Within hybrid DFT (HSE06), Na$_2$Se$_4$SnZn (I-4, No. 82) is found to have a computed direct gap E$_g$^dir of 2.43 eV, a computed E$_g$^SOC of 2.36 eV, a ρ of 3.93 g cm⁻³ and an E$_{hull}$ (compound itself excluded from the hull) of 3 meV atom⁻¹.

Within DFT (r2SCAN), HfN$_2$Ta (P4/mmm, No. 123) is found to have a bulk modulus B$_0$ of 315 GPa.